When the (110) surface plane of tetragonal Y<sub>3</sub>ScAg<sub>2</sub> intermetallic (P4/mmm) (10.1 Å film) is calculated with DFT-LDA (remark: doubtful: it includes the strain energy of another functional's geometry), the surface energy is 1.2 J/m2. When the (10-10) surface plane of rhombohedral RhCo<sub>2</sub>NiAl<sub>4</sub> intermetallic (R-3m) (5.9 Å film) is calculated with PET-OMat-S (machine-learned potential), the surface energy is 2.2 J/m2. We ran HSE06 hybrid DFT on the (100) surface plane of orthorhombic niobium copper silicide Nb<sub>2</sub>CuSi<sub>2</sub> (Immm) (5.5 Å film) (remark: doubtful: it includes the strain energy of another functional's geometry) and found that its surface energy is 2.7 J/m2. When the (100) surface plane of tetragonal titanium molybdenum nitride TiMoN (P4/nmm) (7.6 Å film) is calculated with r2SCAN meta-GGA, the surface energy is 2.8 J/m2. When the (100) surface plane of tetragonal Ag<sub>2</sub>In<sub>3</sub> intermetallic (P4/mbm) (3.7 Å film) is calculated with PET-OMat-S (machine-learned potential), the surface energy is 0.5 J/m2. When the (101) surface plane of tetragonal barium aluminum silicide BaAl<sub>2</sub>Si<sub>2</sub> (I4/mmm) (4.0 Å film) is calculated with DFT-LDA (remark: doubtful: it includes the strain energy of another functional's geometry), the surface energy is 1.1 J/m2. When the (11-20) surface of ScPt4Al3 (R-3m) (10.7 Å film) is calculated with DFT (PBEsol), the surface energy is 1.6 J/m2. We ran HSE06 hybrid DFT on the (100) surface plane of orthorhombic V<sub>3</sub>Cu intermetallic (Cmmm) (9.2 Å film) (remark: doubtful: it includes the strain energy of another functional's geometry) and found that its surface energy is 2.5 J/m2. We ran HSE06 hybrid DFT on the (110) surface plane of tetragonal TiAuAl intermetallic (I4mm) (8.3 Å film) (remark: doubtful: it includes the strain energy of another functional's geometry) and found that its surface energy is 1.6 J/m2. We ran HSE06 hybrid DFT on the (010) surface plane of orthorhombic ordered Mg<sub>0.5</sub>Zn<sub>0.5</sub>S (Pnma) (9.1 Å film) and found that its surface energy is 0.6 J/m2. When the (010) surface plane of orthorhombic NbRhNi intermetallic (Amm2) (5.4 Å film) is calculated with MACE-MPA-0 (machine-learned potential) (remark: doubtful: the cell's symmetry or starting geometry may have kept it from a lower structure), the surface energy is 2.3 J/m2. When the (11-20) surface plane of rhombohedral CsLiTlBi intermetallic (R3m) (4.9 Å film) is calculated with HSE12 (remark: doubtful: it includes the strain energy of another functional's geometry), the surface energy is 0.2 J/m2.